Formula & Symmetry & Case & Functional & Remark & LDA-calculated energy gap [eV] \\
\hline
orthorhombic LiMgFeH$_{7}$ & Pmn2$_{1}$, #31 & compare: mixture & DFT-LDA & - & 1.97 \\
HfCo3B2 & P6/mmm & compare: mixture & DFT-LDA & - & 0.00 \\
hexagonal YAuSn & P6$_{3}$mc, #186 & compare: structure & DFT-LDA & - & 0.00 \\
tetragonal VTcB$_{2}$ & I4$_{1}$md, #109 & compare: mixture & DFT-LDA & - & 0.00 \\
monoclinic KLi$_{4}$Br$_{5}$ & P2$_{1}$, #4 & compare: mixture & DFT-LDA & - & 4.46 \\
rhombohedral GeSiO$_{4}$ & R3, #146 & compare: mixture & DFT-LDA & - & 4.55 \\
rhombohedral Tb$_{3}$ScS$_{6}$ & R3, #146 & compare: structure & DFT-LDA & 4f levels left out & 1.96 \\
monoclinic LiOH·H$_{2}$O & P2, #3 & compare: structure & DFT-LDA & - & 5.11 \\
C-type aluminum metaphosphate & - & compare: mixture & DFT-LDA & - & 6.01 \\